Simulation summary

[ωB97X-D3(BJ)] gas-phase reaction Al(CH3CH(CH3)O)(CH3)2 + Si(OH)2(OSiH3)2 → Al(OSi(OH)(OSiH3)2)(CH3CH(CH3)O)(CH3) + CH4, second reactant: a molecular model of a geminal silanol; surface modeled: silica: d(Al-C) for the reacting bond of reactant 1 = 1.95 Å, Mayer bond order (MBO) of the reactive Al–C bond in the first reactant = 1.08, Al Hirshfeld charge (first reactant) = 0.61 e, internuclear distance of the reacting H–O bond in the second reactant = 0.96 Å, Mayer bond order of the second reactant's reacting hydrogen–oxygen bond = 0.93
[ωB97X-D3(BJ)] intermediate of the gas-phase ligand exchange Ir(MeCp)(cod) + AlH3 → IrH(cod) + AlH2(MeCp), singlet, with both the old and the new bonds; cod: 1,5-cyclooctadiene: d(Al–C) for the bond formed by the reaction = 1.98 Å, Al-C MBO (bond formed on reaction) = 1.18
[PBE0-D3(BJ)] gaseous AlMe2(OMe): Al-C bond distance, center to ligand = 1.944 Å, Al-O bond distance, center to ligand = 1.696 Å, intrinsic atomic orbital partial charge on the central aluminum = 1.27 e, q_Bader(Al), central atom = 2.36 e
[ωB97X-D3(BJ)] gaseous AlMe2(GeH3)⁺, doublet, cation of: (germyl)dimethylaluminium: center–ligand internuclear distance R(Al–C) = 1.920 Å, Al–Ge interatomic distance = 2.769 Å, angle subtended at Al by two C atoms = 150 °, C–Al–Ge angle = 105 °
[ωB97X-D3(BJ)] the transition state of the gas-phase ligand exchange Ni(CH2CHCH2)Cp + Al(CH3)3 → Ni(CH3)Cp + Al(CH2CHCH2)(CH3)2, singlet path, step 1 of 2 (remark: spin-contaminated): d(Al–C) for the bond formed by the reaction = 2.28 Å, Al-C MBO (bond formed on reaction) = 0.42
[ωB97X-D3(BJ)] transition state for gas-phase ligand exchange between Ir(CH2CHCH2)(CO)3 and Al(CH3)3 to give Ir(CH3)(CO)3 and Al(CH2CHCH2)(CH3)2, singlet pathway: length of the forming Al–C bond = 2.15 Å, forming-bond Al-C Mayer BO = 0.74
[ωB97X-D3(BJ)] gas-phase reaction Al(CH3)3 + cyclo[NHSiH2NHSiH2] → Al(NHSiH2NHSiH2CH3)(CH3)2, second reactant: a molecular model of a silazane ring of two Si; surface modeled: silicon nitride: d(Al-C) for the reacting bond of reactant 1 = 1.96 Å, Mayer bond order (MBO) of the reactive Al–C bond in the first reactant = 1.05, Al Hirshfeld charge (first reactant) = 0.59 e
[ωB97X-D3(BJ)] gaseous AlMe(NMe2)2, name: bis(dimethylamido)(methyl)aluminium: center–ligand internuclear distance R(Al–C) = 1.952 Å, center–ligand internuclear distance R(Al–N) = 1.782 Å, θ_min(C–Al–N) = 119 °, widest angle at aluminum between Al–C and Al–N bonds = 121 °, angle subtended at Al by two N atoms = 120 °
[ωB97X-D3(BJ)] gaseous AlCpH⁺, singlet, cation of: (cyclopentadienyl)hydridoaluminium: center–ligand internuclear distance R(Al–C) = 2.119 Å, center–ligand internuclear distance R(Al–H) = 1.542 Å, Cp(centroid)–Al–H angle = 180 °
[ωB97X-D3(BJ)] insertion channel of the gas-phase SiH2 + Al(CH3)2Cl reaction leading to Al(SiH2CH3)(CH3)Cl: d(Al-C) for the reacting bond of reactant 1 = 1.94 Å, Mayer bond order (MBO) of the reactive Al–C bond in the first reactant = 1.10, Al Hirshfeld charge (first reactant) = 0.58 e
[ωB97X-D3(BJ)] initial complex formed between Al(CH3)2Cl and CH3OH in the gas phase before protolytic cleavage to Al(CH3O)(CH3)Cl and CH4, singlet state: r(Al–C) of the scissile bond = 1.95 Å, aluminum-carbon bond order from Mayer analysis for the bond that the reaction breaks = 1.07, r(H–O) of the scissile bond = 0.97 Å, hydrogen-oxygen bond order from Mayer analysis for the bond that the reaction breaks = 0.93, d(Al–O) for the bond formed by the reaction = 1.99 Å, Al-O MBO (bond formed on reaction) = 0.47
[ωB97X-D3(BJ)] gaseous AlMe(Me-amd)⁺, singlet, cation of: (N,N'-dimethylacetamidinato)(methyl)aluminium: center–ligand internuclear distance R(Al–C) = 1.907 Å, center–ligand internuclear distance R(Al–N) = 1.850 Å, θ_min(C–Al–N) = 143 °, widest angle at aluminum between Al–C and Al–N bonds = 144 °, angle subtended at Al by two N atoms = 73 °
[ωB97X-D3(BJ)] gaseous AlMe(PH3)⁺, doublet, cation of: methyl(phosphine)aluminium: Al–C interatomic distance = 1.938 Å, Al–P interatomic distance = 2.517 Å, C–Al–P angle = 108 °
[ωB97X-D3(BJ)] gaseous Al(CH2tBu)Cl2⁻, doublet, anion of: dichloro(neopentyl)aluminium: center–ligand internuclear distance R(Al–C) = 2.003 Å, center–ligand internuclear distance R(Al–Cl) = 2.220 Å, θ_min(C–Al–Cl) = 105 °, widest angle at aluminum between Al–C and Al–Cl bonds = 108 °, angle subtended at Al by two Cl atoms = 106 °
[ωB97X-D3(BJ)] pre-reactive complex for gas-phase ligand exchange between Ga(C2H5)3 and AlCl3 to form Ga(C2H5)2Cl and Al(C2H5)Cl2, singlet state: d(Al–C) for the bond formed by the reaction = 2.98 Å, Al-C MBO (bond formed on reaction) = 0.05
[ωB97X-D3(BJ)] the product complex of the gas-phase ligand exchange Ru(C2H5)Cp(CO)2 + AlH(CH3)2 → RuHCp(CO)2 + Al(C2H5)(CH3)2, singlet: d(Al–C) for the bond formed by the reaction = 1.98 Å, Al-C MBO (bond formed on reaction) = 0.99
[PBE0-D3(BJ)] gaseous Al(CH3CH(CH2)CH3)2(CH3O): Al–C distance, centre to ligand = 1.97 Å, Al–O distance, centre to ligand = 1.701 Å, central-atom Al partial charge, IAO scheme = 1.17 e, net Bader charge on the Al center = 2.34 e
[ωB97X-D3(BJ)] the gas-phase reaction Al(CH3CH(CH3)O)(CH3)2 + Si(NH2)4 → Al(NHSi(NH2)3)(CH3CH(CH3)O)(CH3) + CH4, second reactant: a molecular model of an amino group; surface modeled: silicon nitride: d(Al-C) for the reacting bond of reactant 1 = 1.95 Å, Mayer bond order (MBO) of the reactive Al–C bond in the first reactant = 1.08, Al Hirshfeld charge (first reactant) = 0.61 e, internuclear distance of the reacting H–N bond in the second reactant = 1.01 Å, Mayer bond order of the second reactant's reacting hydrogen–nitrogen bond = 0.95
[ωB97X-D3(BJ)] the transition state of the gas-phase reaction Al(CH3CH(CH3)O)(CH3)2 + Si(OH)(OSiH3)3 → Al(CH3CH(CH3)O)(CH3)(OH) + Si(CH3)(OSiH3)3, singlet path; second reactant: a molecular model of a lone silanol; surface modeled: silica: breaking Al–C bond length = 2.32 Å, order of the breaking aluminum-carbon bond from Mayer analysis = 0.33, breaking Si–O bond length = 1.86 Å, order of the breaking silicon-oxygen bond from Mayer analysis = 0.71, length of the forming Al–O bond = 1.78 Å, forming-bond Al-O Mayer BO = 0.76
[ωB97X-D3(BJ)] the transition state of the gas-phase ligand exchange Ru(EtCp)(dmpd) + AlH3 → RuH(EtCp) + AlH2(dmpd), singlet path, step 1 of 2; dmpd: 2,4-dimethylpentadienyl: d(Al–C) for the bond formed by the reaction = 2.10 Å, Al-C MBO (bond formed on reaction) = 0.67
[ωB97X-D3(BJ)] transition state of the gas-phase ligand exchange Rh(cod)Cp + AlCl3 → Rh(cod)Cl + AlCpCl2, singlet path, step 1 of 2; cod: 1,5-cyclooctadiene: d(Al–C) for the bond formed by the reaction = 2.02 Å, Al-C MBO (bond formed on reaction) = 0.80
[ωB97X-D3(BJ)] pre-reaction complex in the gas-phase reaction of Al(CH3)3 with Si(NH2)(OSiH3)3 to give Al(NHSi(OSiH3)3)(CH3)2 and CH4, singlet; second reactant: a molecular model of an amino group on oxide; surface modeled: silicon oxynitride: r(Al–C) of the scissile bond = 1.98 Å, aluminum-carbon bond order from Mayer analysis for the bond that the reaction breaks = 1.05, r(H–N) of the scissile bond = 1.02 Å, hydrogen-nitrogen bond order from Mayer analysis for the bond that the reaction breaks = 0.89, d(Al–N) for the bond formed by the reaction = 2.09 Å, Al-N MBO (bond formed on reaction) = 0.48
[ωB97X-D3(BJ)] pre-reaction adduct of Al(CH3)3 with the NHSiH2NHSiH2 ring en route to Al(NHSiH2NHSiH2CH3)(CH3)2 in the gas phase, singlet; second reactant: a molecular model of a silazane ring of two Si; surface modeled: silicon nitride: r(Al–C) of the scissile bond = 1.98 Å, aluminum-carbon bond order from Mayer analysis for the bond that the reaction breaks = 1.03, r(Si–N) of the scissile bond = 1.79 Å, silicon-nitrogen bond order from Mayer analysis for the bond that the reaction breaks = 0.91, d(Al–N) for the bond formed by the reaction = 2.06 Å, Al-N MBO (bond formed on reaction) = 0.45
[ωB97X-D3(BJ)] gas-phase reaction Al(CH3CH(CH3)O)(CH3)2 + SiH3NHSiH3 → Al(CH3CH(CH3)O)(N(SiH3)2)(CH3) + CH4, second reactant: a molecular model of an imide bridge; surface modeled: silicon nitride: d(Al-C) for the reacting bond of reactant 1 = 1.95 Å, Mayer bond order (MBO) of the reactive Al–C bond in the first reactant = 1.08, Al Hirshfeld charge (first reactant) = 0.61 e, internuclear distance of the reacting H–N bond in the second reactant = 1.01 Å, Mayer bond order of the second reactant's reacting hydrogen–nitrogen bond = 0.91
[ωB97X-D3(BJ)] gas-phase Ni(CH2CHCH2)2 + AlH3 ligand-exchange product complex before dissociation into NiH(CH2CHCH2) and AlH2(CH2CHCH2), singlet state: d(Al–C) for the bond formed by the reaction = 1.97 Å, Al-C MBO (bond formed on reaction) = 1.05
[ωB97X-D3(BJ)] the reactant complex of the gas-phase ligand exchange Pt(CH3)2(cod) + AlCl3 → Pt(CH3)(cod)Cl + Al(CH3)Cl2, singlet; cod: 1,5-cyclooctadiene: d(Al–C) for the bond formed by the reaction = 2.76 Å, Al-C MBO (bond formed on reaction) = 0.14
[ωB97X-D3(BJ)] gas-phase ligand exchange Al(CH3)2Cl + AlCl3 → Al(CH3)Cl2 + Al(CH3)Cl2: d(Al-C) for the reacting bond of reactant 1 = 1.94 Å, Mayer bond order (MBO) of the reactive Al–C bond in the first reactant = 1.10, Al Hirshfeld charge (first reactant) = 0.58 e, internuclear distance of the reacting Al–Cl bond in the second reactant = 2.07 Å, Mayer bond order of the second reactant's reacting aluminum–chlorine bond = 1.27, Hirshfeld charge of the aluminum atom in the second reactant = 0.54 e
[ωB97X-D3(BJ)] the gas-phase insertion Al(CH3)3 + SiF2 → Al(SiF2CH3)(CH3)2: d(Al-C) for the reacting bond of reactant 1 = 1.96 Å, Mayer bond order (MBO) of the reactive Al–C bond in the first reactant = 1.05, Al Hirshfeld charge (first reactant) = 0.59 e
[PBE0-D3(BJ)] gaseous Al(iBu)3: Al-C bond distance, center to ligand = 1.970 Å, intrinsic atomic orbital partial charge on the central aluminum = 1.08 e, q_Bader(Al), central atom = 2.28 e
[PBE0-D3(BJ)] gaseous AlMeCl2(NCMe), NCMe: acetonitrile: Al-C bond distance, center to ligand = 1.940 Å, Al-Cl bond distance, center to ligand = 2.132 Å, Al-N bond distance, center to ligand = 2.002 Å, intrinsic atomic orbital partial charge on the central aluminum = 1.02 e, q_Bader(Al), central atom = 2.41 e
[ωB97X-D3(BJ)] the transition state of the gas-phase ligand exchange Al(CH3)2Cl + SiH2Cl2 → Al(CH3)Cl2 + SiH2ClCH3, singlet path: breaking Al–C bond length = 2.07 Å, order of the breaking aluminum-carbon bond from Mayer analysis = 0.60, breaking Si–Cl bond length = 2.37 Å, order of the breaking silicon-chlorine bond from Mayer analysis = 0.60, length of the forming Al–Cl bond = 2.22 Å, forming-bond Al-Cl Mayer BO = 0.73
[ωB97X-D3(BJ)] transition state for gas-phase ligand exchange between Co(CH2CHCH2)(CO)3 and Al(CH3)2Cl to give CoCl(CO)3 and Al(CH2CHCH2)(CH3)2, step 1 of the 2-step singlet mechanism: d(Al–C) for the bond formed by the reaction = 2.47 Å, Al-C MBO (bond formed on reaction) = 0.51